trigonal Ta1 Ti2 W3 (No. 156), +1.6% isotropic strain within the (0001) plane by TPSS -> density of states within about 0.2 eV of the Fermi level 1.100 states/eV per atom
tetragonal hafnium titanate (No. 119), +0.5% isotropic strain within the (110) plane by RPBE -> volume 13 Å³ per atom
trigonal Al2 C4 Ta3 Ti3 (No. 164), +1.6% isotropic strain within the (112̄0) plane by optB88-vdW -> density of states within about 0.4 eV of the Fermi level 0.305 states/eV per atom
cobalt dibromide, sheet by DFT-HSE06 -> calculated band gap 3.5 eV
LiAg2Cd (Fm-3m) by DFT-r2SCAN (remark: without LO-TO splitting) -> highest zone-center phonon frequency 299 cm⁻¹
orthorhombic BFN (No. 38), -1.5% isotropic strain within the (001) plane by DFT-PBE -> longest distance from Fe to its first shell of neighbours 2.208 Å, strain normal to the (001) plane 0.666 %
ZrGeSi2O8 (C2), -4.5% biaxial strain in the (100) plane by rigid-ion Morse (force field) -> volume 15 Å³ per atom
W3Mo3Co7 (R3m), +3% uniaxial strain along [0001] by DFT-PBEsol -> mean transverse strain -0.681 %
trigonal Cr1 Pb2 Se2 Te1 (No. 156) by MACE-MPA-0 (machine-learned potential) (remark: doubtful: it relaxed to a cell whose proportions differ from the given one's by over 8%) -> formation energy -0.4 eV per atom
tantalum(IV) sulfide, sheet, in-plane εxx = εyy = +1.5% by DFT-PBEsol -> mean distance to the nearest neighbour 2.466 Å, height between the outermost atoms 3.022 Å, shortest distance from S to its first shell of neighbours 2.466 Å, longest distance from S to its first shell of neighbours 2.466 Å
wurtzite cadmium selenide (No. 186), +0.75% isotropic strain within the (0001) plane by DFT-PBEsol -> lowest optical phonon at the zone centre (negative if imaginary) 33.61 cm⁻¹
rhombohedral Fe1 Ni1 (No. 166), +0.8% isotropic strain within the (0001) plane by EAM (force field) -> energy relative to the unstrained cell 1.582 meV/atom, mean in-plane stress, positive in tension 2.890 GPa
platinum diselenide, sheet, uniaxial ΔL/L0 = -1.2% along the in-plane direction orthogonal to a shortest lattice vector by DFT-PBEsol (remark: doubtful: the k-points may have missed a band edge, or a crossing of bands) -> mean electron effective mass 0.27 electron masses
cubic Cs2 F6 Hg1 In1 (No. 225), pressure: 3 GPa by DFT-PBEsol -> lattice constant a 9.052 Å, density 6.227 g/cm³, mean distance to the nearest neighbour 2.338 Å, mean distance from the In site to its 6 nearest neighbours 2.074 Å
MoSi2C3 (Imm2), -1.5% uniaxial strain along [100] by MACE-MPA-0 (machine-learned potential) -> energy relative to the unstrained cell 2.253 meV/atom, uniaxial stress, positive in tension -4.214 GPa
rhombohedral Mg1 Pb1 S2 (No. 160), pressure: 3 GPa by DFT (LDA) (remark: doubtful) -> hole mass (harmonic mean over directions) 0.630 m_e
monoclinic Au5 Cu3 Sn8 (No. 12), +1.5% isotropic strain within the (001) plane by MACE-MPA-0 (machine-learned potential) -> volume 22 Å³ per atom
orthorhombic Hf1 O6 Pb2 Ti1 (No. 25), +2.4% isotropic strain within the (001) plane by DFT-PBEsol -> longest distance from Hf to its first shell of neighbours 2.132 Å, strain normal to the (001) plane -2.275 %
hexagonal As1 B1 Ga1 N1 (No. 187) by PBE0@PBE -> calculated band gap 1.6 eV
orthorhombic C1 N2 Ta3 (No. 38), uniaxial strain ∥ [100]: +0.8% by DFT-PBEsol -> energy relative to the unstrained cell 1.370 meV/atom, uniaxial stress, positive in tension 4.960 GPa
rhombohedral C2 Si1 Zr1 (No. 160), uniaxial strain ∥ [0001]: +1.5% by DFT-r2SCAN -> volume 13 Å³ per atom
rhombohedral In1 O3 V1 (No. 161), uniaxial strain ∥ [0001]: -2.4% by PET-OMat-S (machine-learned potential) -> volume 12 Å³ per atom
tetragonal Ba1 O6 Pb1 Sn2 (No. 121), -3% isotropic strain within the (001) plane by DFT-PBE -> mean electron effective mass 0.51 electron masses
orthorhombic Co1 Ni1 Pd1 Si6 (No. 44) by DFT-r2SCAN -> lattice constant a 3.827 Å, lattice constant b 5.585 Å, lattice constant c 11.49 Å, density 5.309 g/cm³, mean distance to the nearest neighbour 2.326 Å